compound; case; functional; remark; result
cubic diamond (C); Sn_C–V_C, charge state -1, total spin 1/2, point group close to C2h; HSE06; -; "sum of C atomic spin populations 1.00 electrons; sum of Sn atomic spin populations 0.00 electrons"
4H-SiC; Ta_Si, 4H, defect at Si(k), charge state 0 with S = 1/2, symmetry close to C1; DD-PBE0 on HSE06 geometries; not fully relaxed; "sum of C atomic spin populations 0.20 electrons; sum of Si atomic spin populations 0.23 electrons; sum of Ta atomic spin populations 0.57 electrons"